DFT results

When the reaction CH2C(C)CH2* → CH2CC* + CH2* on Ru(10-11) is calculated with harmonic transition-state theory on optB88-vdW//rev-vdW-DF2 (remark: the same calculation in rev-vdW-DF2 missed its lab check on barriers), the log10 k_fwd (s⁻¹) at 200 °C is 5.4, the log10 k_fwd (s⁻¹) at 300 °C is 6.8, the log10 k_fwd (s⁻¹) at 400 °C is 7.8 and the log10 of the site-normalized backward rate constant in s⁻¹ at unit coverages, 300 °C is 5.7. We ran harmonic transition-state theory on RPBE//rev-vdW-DF2 on NH₂NH* dissociation to NHNH* + H* at the (111) surface of molybdenum and found that its log10 k_fwd (s⁻¹) at 200 °C is 5.8, its log10 k_fwd (s⁻¹) at 300 °C is 7.0, its log10 k_fwd (s⁻¹) at 400 °C is 8.0 and its log10 of the site-normalized backward rate constant in s⁻¹ at unit coverages, 300 °C is 4.1. We ran harmonic transition-state theory on r²SCAN+rVV10//rev-vdW-DF2 on cyclo[CH(SiH₂)CHCHCHCH]* ⟶ (Cp)* + SiH₂* on Mo₃Si(110) with Si termination (remark: the same calculation in rev-vdW-DF2 missed its lab check on barriers) and found that its log10 k_fwd (s⁻¹) at 200 °C is 10.6, its log10 k_fwd (s⁻¹) at 300 °C is 11.2, its log10 k_fwd (s⁻¹) at 400 °C is 11.6 and its log10 of the site-normalized backward rate constant in s⁻¹ at unit coverages, 300 °C is 9.5. We ran harmonic transition-state theory on optB88-vdW//rev-vdW-DF2 on the reaction Co(iPr-dad)* → Co* + iPr-dad* on Si-terminated CoSi2(111) (iPr-dad: 1,4-diisopropyl-1,4-diazabutadiene) (remark: the same calculation in rev-vdW-DF2 missed its lab check on barriers; the saddle has no imaginary mode on a rigid slab; the surface itself rearranges; a much lower path may exist; DFT didn't follow the whole path) and found that its log10 k_fwd (s⁻¹) at 200 °C is -0.9, its log10 k_fwd (s⁻¹) at 300 °C is 1.5, its log10 k_fwd (s⁻¹) at 400 °C is 3.2 and its log10 of the site-normalized backward rate constant in s⁻¹ at unit coverages, 300 °C is 3.2. We ran harmonic transition-state theory on optB88-vdW//rev-vdW-DF2 on the reaction SiI2N(CH3)2* → N(CH3)2* + SiI2* on Si-terminated C49-TiSi2(021) (axes a < c < b) (remark: the same calculation in rev-vdW-DF2 missed its lab check on barriers; the saddle has no imaginary mode on a rigid slab; further bonds break past the saddle) and found that its log10 k_fwd (s⁻¹) at 200 °C is 9.8, its log10 k_fwd (s⁻¹) at 300 °C is 10.4 and its log10 k_fwd (s⁻¹) at 400 °C is 10.8. When Si₂* → 2 Si* on Al/Ir-terminated IrAl(110) is calculated with harmonic transition-state theory on RPBE//rev-vdW-DF2 (remark: the saddle is mainly another motion than the bond's breaking), the log10 k_fwd (s⁻¹) at 200 °C is 11.7, the log10 k_fwd (s⁻¹) at 300 °C is 11.9, the log10 k_fwd (s⁻¹) at 400 °C is 12.0 and the log10 of the site-normalized backward rate constant in s⁻¹ at unit coverages, 300 °C is 5.9. We ran harmonic transition-state theory on optB88-vdW//rev-vdW-DF2 on the elementary step Ti(NH₂)Br₃* + H* → Ti(NH₂)Br₂* + HBr* on N/Ti-terminated TiN(100) (remark: the same calculation in rev-vdW-DF2 missed its lab check on barriers; freeing the products takes more than this barrier; only an estimate, as no saddle converged; a reactant or product has no intact minimum) and found that its log10 k_fwd (s⁻¹ per site, unit coverages) at 200 °C is -8.7, its log10 k_fwd (s⁻¹ per site, unit coverages) at 300 °C is -4.6 and its log10 k_fwd (s⁻¹ per site, unit coverages) at 400 °C is -1.7. We ran harmonic transition-state theory on optB88-vdW//rev-vdW-DF2 on the reaction cyclo[CCCH2CH2CHCCH2CH]* → CCH2CH2CHCCH2CHC* on Ir(211) (remark: the same calculation in rev-vdW-DF2 missed its lab check on barriers) and found that its log10 k_fwd (s⁻¹) at 200 °C is 3.8, its log10 k_fwd (s⁻¹) at 300 °C is 5.4, its log10 k_fwd (s⁻¹) at 400 °C is 6.6 and its decadic logarithm of the backward rate coefficient in s⁻¹ at 300 °C is 4.1. We ran harmonic transition-state theory on rev-vdW-DF2 on the reaction dmap* → CH3N(CH3)CH2C(CH3)O* + H* on Al/Ni-terminated NiAl(110) (dmap: 1-dimethylamino-2-propoxide) (remark: this method missed its lab check on barriers) and found that its log10 k_fwd (s⁻¹) at 200 °C is 1.7, its log10 k_fwd (s⁻¹) at 300 °C is 3.6, its log10 k_fwd (s⁻¹) at 400 °C is 5.0 and its log10 of the site-normalized backward rate constant in s⁻¹ at unit coverages, 300 °C is 7.7. We ran harmonic transition-state theory on optB88-vdW//rev-vdW-DF2 on the reaction (Cp)* → cyclo[CCHCHCHCH]* + H* on Ni-terminated δ-Ni2Si(100) (axes b < a < c) (remark: the same calculation in rev-vdW-DF2 missed its lab check on barriers) and found that its log10 k_fwd (s⁻¹) at 200 °C is 1.6, its log10 k_fwd (s⁻¹) at 300 °C is 3.5, its log10 k_fwd (s⁻¹) at 400 °C is 4.9 and its log10 of the site-normalized backward rate constant in s⁻¹ at unit coverages, 300 °C is 9.9. We ran harmonic transition-state theory on r²SCAN+rVV10//rev-vdW-DF2 on *Al(CH₃CH(CH₂)CH₃)2 + *CuI → *Al(CH₃CH(CH₂)CH₃)2I + *Cu over θ-CuAl₂(001) (Al-terminated) (remark: the same calculation in rev-vdW-DF2 missed its lab check on barriers; the barrier may be too low, as DFT didn't follow the whole path) and found that its log10 k_fwd (s⁻¹ per site, unit coverages) at 200 °C is 2.3, its log10 k_fwd (s⁻¹ per site, unit coverages) at 300 °C is 3.8 and its log10 k_fwd (s⁻¹ per site, unit coverages) at 400 °C is 4.9. When the reaction CH2CNC* → CH2C* + CN* on Al-terminated RuAl(100) is calculated with harmonic transition-state theory on rev-vdW-DF2 (remark: this method missed its lab check on barriers), the log10 k_fwd (s⁻¹) at 200 °C is 0.8, the log10 k_fwd (s⁻¹) at 300 °C is 2.7, the log10 k_fwd (s⁻¹) at 400 °C is 4.1 and the log10 of the site-normalized backward rate constant in s⁻¹ at unit coverages, 300 °C is -0.1. We ran harmonic transition-state theory on rev-vdW-DF2 on the reaction RuH(PF3)4* → RuH(PF3)3* + PF3* on Ru/Si-terminated CsCl-type RuSi(110) (remark: this method missed its lab check on barriers; no saddle was found on the path) and found that its log10 k_fwd (s⁻¹) at 200 °C is 11.5, its log10 k_fwd (s⁻¹) at 300 °C is 11.9, its log10 k_fwd (s⁻¹) at 400 °C is 12.2 and its log10 of the site-normalized backward rate constant in s⁻¹ at unit coverages, 300 °C is -8.9. We ran harmonic transition-state theory on RPBE//rev-vdW-DF2 on the reaction Rh(acac)3* + O* → Rh(acac)2* + CH3C(O)2CHC(CH3)O* on Rh(111) precovered with 5.1 O per nm² (1.57 nm² cell, acac: acetylacetonate) (remark: the barrier may be too low, as DFT didn't follow the whole path; DFT didn't follow the whole path; may be too fast, as any rise to the separated fragments isn't counted) and found that its log10 k_fwd (s⁻¹ per site, unit coverages) at 200 °C is -2.9, its log10 k_fwd (s⁻¹ per site, unit coverages) at 300 °C is 0.1 and its log10 k_fwd (s⁻¹ per site, unit coverages) at 400 °C is 2.1. When the elementary step CH₃NC(CH₃)NCH₂O* + O* → CH₃NC(CH₃)NCHO* + OH* on Cu(111) is calculated with harmonic transition-state theory on rev-vdW-DF2 (remark: this method missed its lab check on barriers), the log10 k_fwd (s⁻¹ per site, unit coverages) at 200 °C is 5.6, the log10 k_fwd (s⁻¹ per site, unit coverages) at 300 °C is 6.9, the log10 k_fwd (s⁻¹ per site, unit coverages) at 400 °C is 7.8 and the log10 of the site-normalized backward rate constant in s⁻¹ at unit coverages, 300 °C is -1.9. We ran harmonic transition-state theory on rev-vdW-DF2 on Al(CH₃CH(CH₂)CH₃)3(ad) + CoCl₂(ad) → Al(CH₃CH(CH₂)CH₃)3Cl(ad) + CoCl(ad) on CoAl(110) (Al/Co-terminated) (remark: this method missed its lab check on barriers; the program warned about an electronic state; only an estimate, as no saddle converged) and found that its log10 k_fwd (s⁻¹ per site, unit coverages) at 200 °C is 12.2, its log10 k_fwd (s⁻¹ per site, unit coverages) at 300 °C is 12.1, its log10 k_fwd (s⁻¹ per site, unit coverages) at 400 °C is 12.1 and its log10 of the site-normalized backward rate constant in s⁻¹ at unit coverages, 300 °C is 11.7.